r²SCAN gives the (001) surface of orthorhombic ytterbium(III) fluoride (2 F termination above F) a surface energy of 0.85 J/m2. r2SCAN+rVV10 gives the (111) surface of RbAg3Te2 (space group C2/m) (Ag termination above Te) a surface energy of 0.37 J/m2. r²SCAN predicts that the (100) surface of HfNiCuIn (space group F-43m) (ending in half a plane of NiCu over HfIn) has a surface energy of 2.08 J/m2. r²SCAN predicts that the (001) surface of Hf3Ge (space group P42/n) (ending in Ge (out of HfGe) over Hf (out of HfGe), Hf, 2 Hf, Hf and HfGe) has a surface energy of 1.97 J/m2.